At the r2SCAN meta-GGA level, Lu2ScSn3O6 (C2/m) shows a formation energy of -2.62 eV per atom.
According to DFT (PBEsol), SrLaLiSSe$_{2}$ (Cmcm) has an electron effective mass of 0.52 electron masses.
According to B1WC, Al$_{3}$NP$_{2}$ (Imm2) (at 20 GPa) has a calculated band gap of 0.64 eV.
At the DFT (PBEsol) level, MgZrRhZn (F-43m) shows a density of states within about 0.2 eV of the Fermi level of 0.709 states/eV per atom, a mean Fermi velocity of 4.107 10⁵ m/s, a shear modulus (Hill average) of 42.63 GPa, a Young's modulus (Hill average) of 114.8 GPa, an elastic constant C11 of 158.9 GPa and an elastic constant C12 of 107.9 GPa.